Simulation summary

With r2SCAN+rVV10, we obtain for the (10-10) surface of trigonal Cd2ZnTeSe2 (space group P3m1, #156) an E_surf of 0.62 J/m2.
Calculations on the (11-20) surface of hexagonal Ba13Ta16O48 (space group P-6m2, #187) with DFT-r2SCAN yield an E_surf of 0.97 J/m2.
Calculations on the (0001) surface of trigonal MgPdTeO6 (space group P312, #149) with DFT-r2SCAN (remark: may be polar) yield an E_surf of 1.45 J/m2.
With DFT-r2SCAN, we obtain for the (010) surface of Gd7AlNbV7O32 (space group Cm) an E_surf of 0.68 J/m2.
Calculations on the (10-14) surface of rhombohedral LaCu3S3 (space group R-3c, #167) with r2SCAN+rVV10 yield an E_surf of 0.59 J/m2.
With DFT-r2SCAN, we obtain for the (01-11) surface of trigonal Li2InTe2 (space group P-3m1, #164) an E_surf of 0.23 J/m2.
With r2SCAN+rVV10, we obtain for the (0001) surface of trigonal Ba2CaCu2Si2 (space group P-3m1, #164) an E_surf of 0.30 J/m2.
With DFT-r2SCAN, we obtain for the (20-23) surface of TaWC2 (space group P63/mmc) an E_surf of 2.12 J/m2.
With DFT-r2SCAN, we obtain for the (11-20) surface of rhombohedral Sr3Sc2Te2O12 (space group R-3, #148) (remark: may be polar) an E_surf of 1.58 J/m2.
Calculations on the (102) surface of orthorhombic ReMnB4 (space group Pmma, #51) with DFT-r2SCAN yield an E_surf of 3.14 J/m2.
Calculations on the (0001) surface of rhombohedral beryllium monosulfide (space group R3m, #160) with DFT-r2SCAN (remark: may be polar) yield an E_surf of 0.91 J/m2.
With DFT-r2SCAN, we obtain for the (112) surface of tetragonal Ti3VReNiO (space group I4_1md, #109) an E_surf of 2.69 J/m2.
With DFT-r2SCAN, we obtain for the (11-1) surface of monoclinic TlCaB5O10 (space group P2_1/c, #14) an E_surf of 0.76 J/m2.
Calculations on the (011) surface of orthorhombic bismuth(III) fluoride with DFT-r2SCAN yield an E_surf of 0.42 J/m2.
Calculations on the (111) surface of tetragonal Li3Ga3N4 (space group I-42m, #121) with DFT-r2SCAN (remark: may be polar) yield an E_surf of 1.07 J/m2.
Calculations on the (121) surface of lanthanum orthoferrite (LaFeO3) with r2SCAN+U (remark: perhaps lowered by a distortion) yield an E_surf of 1.15 J/m2.
With DFT-r2SCAN, we obtain for the (210) surface of orthorhombic K3BiPa2O9 (space group Cmmm, #65) an E_surf of 1.05 J/m2.
Calculations on the (100) surface of tetragonal Li4Ag11Al (space group I4/mmm, #139) with DFT-r2SCAN yield an E_surf of 0.93 J/m2.
With r2SCAN+rVV10, we obtain for the (111) surface of orthorhombic NaIn3Se3 (space group Pnnm, #58) an E_surf of 0.51 J/m2.
Calculations on the (110) surface of pyrochlore Ca2Ru2O7 with r2SCAN+rVV10 yield an E_surf of 1.54 J/m2.
With r2SCAN+rVV10, we obtain for the (110) surface of ZrRuTe (space group F-43m) an E_surf of 1.65 J/m2.
With DFT-r2SCAN, we obtain for the (20-21) surface of hexagonal Mg3BeGa5 (space group P-62m, #189) an E_surf of 0.84 J/m2.
Calculations on the (213) surface of tetragonal Li5Zn2GaN4 (space group I-4, #82) with DFT-r2SCAN yield an E_surf of 1.27 J/m2.
Calculations on the (0001) surface of hexagonal TiTaAuN (space group P6_3mc, #186) with DFT-r2SCAN yield an E_surf of 1.84 J/m2.